Simulation summary

Calculations on SrCuTeO6 [P-31c, No. 163] with PBEsol yield a calculated band gap of 0.00 eV. With HSE06, we obtain for dolomite CaMgC2O6 (+1.6% uniaxial strain along [11-20], other dimensions held) a calculated band gap of 7.18 eV. With DD-RSH-CAM, we obtain for SnH3BrClF [Pnma, No. 62] a calculated band gap of 6.32 eV. With HSE12s, we obtain for ZrV2WN2 [P4mm, No. 99] a calculated band gap of 0.00 eV. Calculations on Hf4Ru5Zn [P4/mmm, No. 123] with HSE03+SOC yield a calculated band gap of 0.00 eV. Calculations on Sr3MnBi2O9 [P-3m1, No. 164] with HSE06 yield a calculated band gap of 0.00 eV. Calculations on Mo2STe3 [Pm] with HSE06 yield a calculated band gap of 0.00 eV. Calculations on Na4BaAs2 [R-3m, No. 166] (+2% biaxial strain in the (10-10) plane) with PBEsol yield a calculated band gap of 0.44 eV. Calculations on Lu3CuSiSe7 [P63] with HSE06 yield a calculated band gap of 2.52 eV. With rVV10, we obtain for C4H12Br4CuN2 [C2/c] (at 6 GPa) a calculated band gap of 0.28 eV. With LDA, we obtain for Li2WS4 [I-42m] a calculated band gap of 1.55 eV. Calculations on BaCuBiS3 [P21/m, No. 11] (+1.5% uniaxial strain along [010]) with TASK yield a calculated band gap of 1.43 eV. Calculations on Sc3S4 [Cmmm, No. 65] with LDA yield a calculated band gap of 0.00 eV. Calculations on Zr2V2C3 [C2/m] with LDA yield a calculated band gap of 0.00 eV. With HSEsol, we obtain for NbWAgCu [Pmm2, No. 25] a calculated band gap of 0.00 eV. Calculations on FeSe (iron(II) selenide) [P63/mmc, No. 194] with LDA+SOC yield a calculated band gap of 0.00 eV. Calculations on MoMnAs [P-43m, No. 215] (+1.5% uniaxial strain along [110], other dimensions held) with HSE06 yield a calculated band gap of 0.00 eV. Calculations on Ba2Bi2O7 [C2/m] (-3.6% biaxial strain in the (010) plane) with GW (G0W0 from r²SCAN) yield a calculated band gap of 2.95 eV. Calculations on SnHfBr6 [C2/m] with DSH yield a calculated band gap of 3.75 eV. Calculations on Li3AgAl4O8 [R-3m, No. 166] with r²SCAN+D4 yield a calculated band gap of 4.29 eV. With HSEsol, we obtain for BaCu2O2 [I41/amd] (-3% biaxial strain in the (110) plane) a calculated band gap of 2.29 eV. Calculations on Ca3YNP2 [Immm, No. 71] (-0.75% uniaxial strain along [001]) with r2SCAN yield a calculated band gap of 0.92 eV. Calculations on α-diplatinum silicide (+3.6% biaxial strain in the (100) plane, other dimensions held) with HSE06 yield a calculated band gap of 0.00 eV. Calculations on FeGa3 (iron trigallide) [P42/mnm, No. 136] with HLE17 yield a calculated band gap of 0.45 eV.